Q: What does r2SCAN+rVV10 give for the band of the O-H stretch of OH bonded to Hf and Ta (one mode per cell) at the reacting site after the step Ta-O-H* + HfCl4 → Ta-O-HfCl3* + HCl (earlier: TaCl5 binds at O-H and loses Cl as HCl, then H2O replaces the grafted group's Cl with OH, releasing HCl (four times)) on α-cristobalite SiO2(101) surface with 4.9 single silanol groups per nm² (1.6 nm² supercell) (remark: the product may have lower forms)?
A: The mean bond distance of the stretching bonds is 0.961 angstrom and the interatomic force constant along the bond axis, from the Cartesian Hessian is 49.5 eV/Å².

Q: What does r²SCAN give for Al at the Hf position complexed with Al at the Hf position in monoclinic hafnium oxide (P2_1/c, #14) (net magnetization 1 μB (q = +1), 0 μB (q = 0)) (remark: the same atoms are lower as another defect; the host also self-traps holes; from an extrapolated curve; such barriers missed their lab check, and real ones can be far lower)?
A: The classical hole-capture energy barrier from the crossing of the configuration-coordinate curves, initial charge 0 is 0.18 eV and the nonradiative hole capture barrier in the Marcus approximation, charge state 0 before capture is 0.20 eV.